First-principles data

## vanadium nitride (P-6m2, No. 187), Rh solute, chemical-potential range limited by precipitation of the pure elements or by vacancies forming spontaneously, without other compounds as competing phases
RPBE on r2SCAN geometries results
remark: not checked against measurements
equilibrium activation energy for diffusion by the interstitial mechanism, relative to its most stable site (V-rich limit): 8.18 eV
equilibrium activation energy for diffusion by the interstitial mechanism, relative to its most stable site (N-rich limit): 10.13 eV

## zirconium diboride (P6/mmm, No. 191), V solute, chemical-potential range limited by precipitation of the pure elements or by vacancies forming spontaneously, without other compounds as competing phases
RPBE on r2SCAN geometries results
remark: not checked against measurements; may not be converged with the cell's size; this route is in doubt
equilibrium activation energy for diffusion by the interstitial mechanism, relative to its most stable site (Zr-rich limit): 9.11 eV
equilibrium activation energy for diffusion by the interstitial mechanism, relative to its most stable site (B-rich limit): 12.10 eV

## trimolybdenum silicide (Pm-3n, No. 223), Sn solute, chemical-potential range limited by precipitation of the pure elements or by vacancies forming spontaneously, without other compounds as competing phases
PBEsol on r2SCAN geometries results
remark: not checked against measurements
equilibrium activation energy for diffusion by the interstitial mechanism, relative to its most stable site (Mo-rich limit): 10.34 eV
equilibrium activation energy for diffusion by the interstitial mechanism, relative to its most stable site (Si-rich limit): 8.86 eV

## molybdenum monocarbide (P-6m2, No. 187), Fe solute, chemical-potential range limited by precipitation of the pure elements or by vacancies forming spontaneously, without other compounds as competing phases
PBEsol on r2SCAN geometries results
remark: not checked against measurements
equilibrium activation energy for diffusion by the interstitial mechanism, relative to its most stable site (Mo-rich limit): 5.27 eV
equilibrium activation energy for diffusion by the interstitial mechanism, relative to its most stable site (C-rich limit): 5.72 eV

## ZrSi2 (Cmcm), dissolved Re, rich limits set by the pure elements or spontaneous vacancies, ignoring other compounds
PBEsol on r2SCAN geometries results
remark: not checked against measurements
equilibrium activation energy for diffusion by the interstitial mechanism, relative to its most stable site (Zr-rich limit): 3.52 eV
equilibrium activation energy for diffusion by the interstitial mechanism, relative to its most stable site (Si-rich limit): 3.52 eV

## iridium oxide (P4_2/mnm, No. 136), Si solute, chemical-potential range limited by precipitation of the pure elements or by vacancies forming spontaneously, without other compounds as competing phases
optB86b-vdW on r2SCAN geometries results
remark: not checked against measurements
equilibrium activation energy for diffusion by the interstitial mechanism, relative to its most stable site (Ir-rich limit): 6.45 eV
equilibrium activation energy for diffusion by the interstitial mechanism, relative to its most stable site (O-rich limit): 9.29 eV

## diniobium nitride (P-31m, No. 162), Ga solute, chemical-potential range limited by precipitation of the pure elements or by vacancies forming spontaneously, without other compounds as competing phases
RPBE on r2SCAN geometries results
remark: not checked against measurements
equilibrium activation energy for diffusion by the interstitial mechanism, relative to its most stable site (Nb-rich limit): 3.95 eV
equilibrium activation energy for diffusion by the interstitial mechanism, relative to its most stable site (N-rich limit): 5.17 eV

## tungsten mononitride (Pm-3m, No. 221), Cr solute, chemical-potential range limited by precipitation of the pure elements or by vacancies forming spontaneously, without other compounds as competing phases
PBEsol on r2SCAN geometries results
remark: not checked against measurements
equilibrium activation energy for diffusion by the interstitial mechanism, relative to its most stable site (W-rich limit): 5.91 eV
equilibrium activation energy for diffusion by the interstitial mechanism, relative to its most stable site (N-rich limit): 5.92 eV